| crystal | case | functional | remark | result |
|---|---|---|---|---|
| tetragonal (P42/nmc) Hf₀.₅Zr₀.₅O₂ co-doped with 12.5 at.% Sc and 12.5 at.% Nb (cation basis) | no applied stress, one SQS realization with cell contents Hf₁₂Zr₁₂Sc₄Nb₄O₆₄ | r2SCAN+rVV10 | not checked against measurements | polycrystalline bulk modulus in the Hill approximation 167 GPa; G_VRH 45 GPa |
| 3C-SiC | (B_C + B_C) complex, ground-state configuration in each charge state | r²SCAN | not checked against measurements | minimum principal component of the elastic dipole tensor for q = 0 (positive = expansive) -4.4 eV; P2 (q = 0), elastic dipole tensor eigenvalue with P1 ≤ P2 ≤ P3 (positive for expansion) 21.0 eV; elastic dipole tensor, max. principal value (q = 0, > 0 for expansion) 21.1 eV |
| one H sitting in an O vacancy of amorphous Ga-Zn oxide having Ga:Zn = 1:1 | q = 0, H–Zn = 1.58 and 1.71 Å, nearest O at 2.51 Å from H | r²SCAN | a learned potential made the glass | Bader atomic charge of H -0.40 e |
| amorphous ternary oxide containing indium and gallium in a mole ratio of 1 to 5 | Ga atom (bonded to 4 O; 3.15 Å from the defect) at an O vacancy (charge +2; the missing O was bonded to 2 In and 2 Ga; nearest metals Ga at 2.0 Å, In at 2.4 Å, In at 3.0 Å, Ga at 3.1 Å and In at 3.3 Å) | HSE06 on r2SCAN geometries | such values missed their lab check; a learned potential made the glass; includes a lasting rearrangement of the glass; the sign means little, as η is near 1 | ⁷¹Ga QCC (C_Q) 8.4 MHz |
| V_O near the orthorhombic Hf₀.₅Zr₀.₅O₂(100)/amorphous SiO₂ interface | 0.6 Å into the amorphous SiO2 from interface 1, total charge 0, reaction: among the atoms of the O vacancy + H2, a step that breaks Zr-H, Hf-H and Si-H and forms Zr-H, Hf-H and Si-H | HSE06 | one path at one site in one model; not checked against measurements | total-energy change from initial to final state 0.00 eV |
| gas-phase dissociative ionization e⁻ + SiMe2Cl → SiMeCl⁺ + CH3 + 2 e⁻ | - | CCSD(T)//ωB97X-D3(BJ) | not checked against measurements | Eth (thermochemical, 0 K) 10.98 eV |
| silicon-doped HfO₂, monoclinic P21/c polymorph, 6.25% cation-site doping | polar-phase (111) in-plane lattice, ε∥ = +1%, this phase in its lowest-energy epitaxial orientation, single quasirandom Hf₃₀Si₂O₆₄ supercell | r2SCAN+rVV10 | the monoclinic phase is strongly distorted | volume per cation site 34.71 Å3; half the trace of the in-plane stress tensor (tensile positive) 4.7 GPa |
| c-Si | (Nᵢ + C_Si) complex, charge 0, spin 1/2, about C1 symmetry, nucleus: Si with 4 Si at 2.32 to 2.41 Å, 2.37 Å from the atom with the most spin | r2SCAN on HSE06 geometries | the isotropic part lacks core polarization | Fermi-contact hyperfine coupling a for silicon-29 -46.0 MHz; anisotropic ²⁹Si hyperfine constant b (A∥ = a + 2b) -2.74 MHz |
| In-Ga-Zn oxide (amorphous, 2:1:1 metal atomic ratio) | O atom (bonded to 1 In, 1 Ga and 1 Zn; to 1 In, 2 Ga and 1 Zn without the defect; 3.22 Å from the defect) at interstitial H (charge +1; as a hydroxyl; nearest metals Zn at 2.4 Å, Ga at 2.5 Å, In at 2.7 Å, Zn at 2.8 Å and Ga at 3.1 Å) | r²SCAN | such values missed their lab check; a learned potential made the glass | ¹⁷O quadrupole coupling constant (C_Q) 3.41 MHz; quadrupole asymmetry parameter η 0.79 |
| the fifth transition state in the aqueous cleavage of the Si-N bond of Si(OH)-NH at a corner of the cage Si4(NH)6, whose other corners bear H (a cluster model of silicon nitride) by water (helped by H3PO4) | 3 further explicit waters, etchant at 1 mol/L, associative path; at this point: Si-O breaks | ωB97M-V/SMD//B3LYP-D4 | the vibrations don't confirm a saddle | Wiberg bond index of the Si–N bond to the leaving group 0.43; IAO charge on the central Si atom 1.76 e; IAO partial charge of the leaving nitrogen atom -0.94 e |
| Cu (111), bare | tricarbonyl(2,3-dimethylbutadiene)ruthenium adsorbed on a full inhibitor layer of butanethiol (bound by BuSH → C4H9S* + ½ H2; 6.1 per nm²), cell footprint 1.48 nm² | optB88-vdW//r2SCAN+rVV10 | not checked against measurements | molecular adsorption energy (negative if bound) -0.58 eV |
| solid Sn(C6H12NS2)2(C4H9)2 (C6H12NS2 has SMILES CCCCN(C)C(=S)[S-], C4H9 has SMILES [CH2-]CCC) | crystalline molecular solid, C2/c symmetry, primitive-cell Z = 2 | rev-vdW-DF2 | this method missed its lab check on differences between like compounds; this functional's sublimation energies depend on the pseudopotentials | vibrationless sublimation energy Δ_subE at 0 K 195.5 kJ/mol; Δ_subH at 298 K 192.5 kJ/mol; negative of the intermolecular lattice energy 208.4 kJ/mol; single-molecule energy change on optimisation in vacuo from the solid-state geometry -12.9 kJ/mol |